HSE06 gives zinc at an interstitial site (Zn_i) in Ge (germanium) (at the measured lattice, charge +1, spin 1/2, about Td symmetry, nucleus: Ge with 4 Ge at 2.44 to 2.45 Å, 4.71 Å from the atom with the most spin, mean of 12 alike) (remark: probably depends on the cell's size) a net spin within the atom's Voronoi cell of 0.008 electrons, a site-projected net spin of s character (PAW sphere) of 0.001 electrons and a local p-channel spin population (PAW-sphere projection) of 0.004 electrons.